Simulation summary

| formula | space group | system | method | remark | result |
|---|---|---|---|---|---|
| SiO2 | P6222 | - | mTASK | doubtful | hole mass (harmonic mean over directions) 2.753 m_e |
| Mg2TaN3 | No. 15 | -1.5% uniaxial strain along [010] | DFT-PBEsol | - | hole mass (harmonic mean over directions) 0.589 m_e; energy relative to the unstrained cell 0.886 meV/atom; uniaxial stress, positive in tension -1.440 GPa |
| CaCdOS | No. 186 | +1.5% uniaxial strain along [0001], other dimensions held | DFT (r2SCAN) | - | hole mass (harmonic mean over directions) 0.563 m_e |
| CsInSnF6 | No. 149 | - | PBEsol+D3(BJ) | doubtful: it relaxed to a cell whose proportions differ from the given one's by over 8% | hole mass (harmonic mean over directions) 3.054 m_e |
| Zn3P2O8 | P-1 | -1.5% uniaxial strain along [010] | r2SCAN+D4 | - | hole mass (harmonic mean over directions) 1.690 m_e; energy relative to the unstrained cell 0.588 meV/atom; uniaxial stress, positive in tension -1.157 GPa |
| Ta2Co2AlP | No. 122 | - | DFT (r2SCAN) | - | hole mass (harmonic mean over directions) 0.438 m_e |
| Ca2B2SiO7 | No. 113 | -2% uniaxial strain along [100] | DFT-PBEsol | doubtful | hole mass (harmonic mean over directions) 3.273 m_e |
| C10H4Cl2N2S | No. 2 | - | rVV10 | doubtful | hole mass (harmonic mean over directions) 1.566 m_e |
| CaHfN2O8 | No. 147 | - | DFT (r2SCAN) | doubtful | hole mass (harmonic mean over directions) 1.771 m_e |
| half-Heusler ZrPdPb | - | - | DFT (r2SCAN) | - | hole mass (harmonic mean over directions) 0.465 m_e; shear modulus (Hill average) 52.53 GPa; Young's modulus (Hill average) 137.4 GPa; elastic constant C11 178.5 GPa; elastic constant C12 89.17 GPa |
| ZnHfN2 | I41/amd | - | GLLB-SC | - | hole mass (harmonic mean over directions) 0.631 m_e |
| ordered Sr0.5Ca0.5PdO3 | No. 38 | - | LAK | - | hole mass (harmonic mean over directions) 2.282 m_e |